DFT results

Crystal & Space group & Theory & Result \\
\hline
C14H18O8 & P21 & r2SCAN+rVV10 & electron DOS mass m$_{de}$ 13 m_e; effective density of states at the conduction band edge at 300 K 1.2e+21 cm^-3; energy separation to the next conduction band 0.00 eV; density-of-states mass m$_{d}$* for holes 15 m_e; effective density of states for holes at T = 300 K 1.4e+21 cm^-3; splitting of the top two valence bands 0.00 eV \\
tetragonal Ga$_{2}$Y$_{3}$Ge$_{3}$ & I4cm, #108 & r2SCAN meta-GGA & interband ε$_{2}$ at 0.5 eV 48; interband ε$_{2}$ at 0.75 eV 42; interband ε$_{2}$ at 1 eV 40; interband ε$_{2}$ at 1.25 eV 33; interband ε$_{2}$ at 1.5 eV 27; interband ε$_{2}$ at 2 eV 23 \\